Crystal & Symmetry & Functional & Remark & Formation energy [eV per atom] \\
\hline
Co$_{2}$Ir$_{2}$GeSi$_{3}$ & Pm, monoclinic & DFT-PBE & doubtful: it includes the strain energy of another functional's geometry & -0.50 \\